Calculated properties

* silver hexafluorotantalate (AgTaF$_6$) (Ia$\bar{3}$): r²SCAN+rVV10 theoretical energy band gap 3.77 eV
* ZrAs2 (Pnma): DFT (PBEsol) modulus of rigidity (G) 78 GPa, Young's modulus E 194 GPa
* SrLaPt$_6$P$_2$ (P2/m): r2SCAN meta-GGA ρ 13.17 g/cm^3, E$_{hull}$ (compound itself excluded from the hull) -12 meV/atom, atomisation energy per atom 5.71 eV/atom, Fermi-level density of states 0.32 per eV per atom
* RbBaBiF6 (Cc): r²SCAN+U V/N 18.7 Å^3/atom
* Zn$_{30}$SiTe$_{29}$ (P1): r2SCAN meta-GGA V/N 28.3 Å^3/atom
* Ge31TcTe32 (R3m): r²SCAN+rVV10 modulus of rigidity (G) 29 GPa, Young's modulus E 69 GPa
* Sr3MgAu5 (Pmmn): r2SCAN meta-GGA magnetization M 0.00 μB/atom
* Zn$_8$Ti$_{12}$N$_9$ (0001) (P$\bar{3}$): r2SCAN meta-GGA work function 4.25 eV
* YAl$_3$I$_{12}$ (R3c): HSE06 hybrid DFT theoretical energy band gap 2.61 eV
* Sr$_4$Cd$_2$As$_2$Se$_3$ (P$\bar{3}$m1): r²SCAN+rVV10 formation enthalpy -1.66 eV/atom
* bismuth scandium oxide (BiScO$_3$) (Pnma): r2SCAN meta-GGA formation enthalpy -2.55 eV/atom
* La$_2$Au$_5$Ge$_3$ (120) (Ibam): r2SCAN meta-GGA work function 4.13 eV
* GeC$_{11}$F$_{24}$ (P1): rev-vdW-DF2 ρ 2.19 g/cm^3, E$_{hull}$ (compound itself excluded from the hull) 433 meV/atom
* diyttrium tritelluride (Y$_2$Te$_3$) (R$\bar{3}$m): r²SCAN+rVV10 modulus of rigidity (G) 16 GPa, Young's modulus E 40 GPa
* tetragonal strontium tin oxide (I4/mcm): r2SCAN meta-GGA magnetization M 0.00 μB/atom
* Ca$_2$Hf$_3$O$_8$ (C2/m): r2SCAN meta-GGA self-trapped hole (STH) binding energy 0.79 eV, self-trapped hole (STH) level above E$_v$ 2.14 eV, O-site self-trapped hole (STH) level above the valence band edge 2.14 eV
* Ta$_{10}$Ir$_2$Ga$_3$ (Pnnm): r2SCAN meta-GGA magnetization M 0.00 μB/atom
* Ca$_3$Si$_8$H (0001) (R$\bar{3}$m): RPBE hydrogen adsorption energy calculated with the RPBE functional 0.15 eV, adsorption energy of OH calculated with the RPBE functional -1.07 eV, RPBE-calculated ΔE$_{ads}$(H) − ΔE$_{ads}$(OH) 1.21 eV
* Nd$_3$YAl$_4$O$_{12}$ (R$\bar{3}$c): HSE06 hybrid DFT V/N 10.4 Å^3/atom
* YNb4C5 (C2/m): r2SCAN meta-GGA modulus of rigidity (G) 178 GPa, Young's modulus E 434 GPa
* La$_{12}$RuIr$_6$ (R$\bar{3}$): r2SCAN meta-GGA formation enthalpy -0.66 eV/atom
* Li$_8$Ca (101) (I4/mmm): r2SCAN meta-GGA work function 2.89 eV
* La$_2$PF$_2$ (P$\bar{3}$m1): r2SCAN meta-GGA ρ 5.51 g/cm^3, E$_{hull}$ (compound itself excluded from the hull) 14 meV/atom, atomisation energy per atom 5.73 eV/atom, Fermi-level density of states 0.45 per eV per atom
* KHgSnNb$_3$S$_6$ (P6$_3$): r²SCAN+rVV10 ρ 5.49 g/cm^3, E$_{hull}$ (compound itself excluded from the hull) 119 meV/atom, atomisation energy per atom 4.73 eV/atom, Fermi-level density of states 0.23 per eV per atom
* TlLuW$_2$O$_8$ (C2/c): r2SCAN meta-GGA formation enthalpy -2.57 eV/atom
* PtV$_2$O$_6$ (C2/c): r²SCAN+U B$_0$ 64 GPa
* Ca$_9$Fe$_2$N$_8$ (C2/m): r2SCAN meta-GGA theoretical energy band gap 0.18 eV
* L11 PtAg (R-3m), (0001) surface: learned potential, on a structure that it relaxed and DFT didn't oxygen adsorption energy predicted by a machine-learning interatomic potential on a structure optimised by the potential rather than by DFT 1.61 eV, OH adsorption energy from a machine learning potential (structure relaxed with that potential, not DFT) 0.81 eV, MLIP adsorption energy of O relative to that of OH (MLIP-relaxed structure, no DFT relaxation) 0.80 eV
* Ca$_2$BeSb$_2$ (101) (I$\bar{4}$2d): r²SCAN+rVV10 surface formation energy 0.84 J m⁻²
* Mg$_2$ZrTi$_2$N$_5$ (R$\bar{3}$m): a learned potential, on a structure that the potential relaxed and DFT didn't MLIP-relaxed volume (no DFT relaxation) 10.30 Å^3/atom, E$_f$ (MLIP energy and geometry, not DFT-relaxed) -1.508 eV/atom, ML-potential decomposition energy (negative if stable, structure relaxed by the potential and not by DFT) 46 meV/atom
* LaRu$_2$B$_2$ (Fddd): r2SCAN meta-GGA B$_0$ 177 GPa
* holmium dititanate pyrochlore: r²SCAN+U (remark: 4f levels left out) theoretical energy band gap 3.43 eV